Computed values

r2SCAN with HSE06 band edges gives interstitial C in zinc-blende GaP (F-43m) (remark: a lower state may be missing; a charge may not be stable) a lower end of the stable charge-state range of -2 e. r2SCAN with HSE06 band edges gives an interstitial fluorine atom in anatase (TiO2) (remark: a lower state may be missing) a lower end of the stable charge-state range of -1 e. r2SCAN+rVV10 with HSE06 band edges gives an interstitial nitrogen atom in ZnTe (remark: a lower state may be missing; a charge may not be stable) a lower end of the stable charge-state range of -3 e. DD-RSH-CAM predicts that an erbium substitutional on silicon in sinoite (Si2ON2) (remark: this method missed its lab check) has a lower end of the stable charge-state range of -1 e. r2SCAN with HSE06 band edges predicts that a boron substitutional on nitrogen in Ta3N5 (Cmcm, No. 63) (4c site, 4-fold coordinated by tantalum, average site–Ta distance 2.14 Å) (remark: a charge may not be stable; a further charge may be stable) has a lower end of the stable charge-state range of -2 e. DD-RSH-CAM predicts that Sn on Mo's site in 2H-MoSe2 (P63/mmc) has a lower end of the stable charge-state range of -2 e. r2SCAN with HSE06 band edges gives an arsenic substitutional on nitrogen in AlN (remark: a further charge may be stable) a lower end of the stable charge-state range of 0.00 e. HSE06 hybrid DFT gives a manganese substitutional on zinc in ZnO (remark: this method missed its lab check) a lower end of the stable charge-state range of 0.00 e. HSE06 hybrid DFT gives Ca on Al's site in alpha-Al2O3 (R-3c) (remark: a lower state may be missing; a further charge may be stable; not checked against measurements) a lower end of the stable charge-state range of -1 e. r2SCAN with HSE06 band edges gives a tungsten substitutional on germanium in zinc blende Ge0.5Si0.5 (remark: a charge may not be stable; a further charge may be stable) a lower end of the stable charge-state range of -2 e. HSE06 hybrid DFT predicts that an interstitial chlorine atom in zinc blende BP (F-43m, No. 216) (remark: a lower state may be missing; a charge may not be stable; this method missed its lab check) has a lower end of the stable charge-state range of -1 e. r2SCAN with HSE06 band edges predicts that Pd on C's site in C (Fd-3m) (remark: a charge may not be stable) has a lower end of the stable charge-state range of -2 e. r2SCAN with HSE06 band edges predicts that an interstitial gold atom in bixbyite In2O3 (remark: a lower state may be missing; a further charge may be stable) has a lower end of the stable charge-state range of 0.00 e. r2SCAN with HSE06 band edges predicts that an interstitial zinc atom in cubic Y2O3 (remark: a lower state may be missing; the guest may have taken a host atom's site; a further charge may be stable) has a lower end of the stable charge-state range of -2 e. r2SCAN with HSE06 band edges gives a ruthenium substitutional on lithium in ferroelectric LiNbO3 (remark: a charge may not be stable; a further charge may be stable) a lower end of the stable charge-state range of -1 e. HSE06 hybrid DFT predicts that a tungsten substitutional on hafnium in ordered Hf0.5Zr0.5O2 (P-1, No. 2) (ordered alloy) (remark: a charge may not be stable; the carriers may be the host's own) has a lower end of the stable charge-state range of -2 e.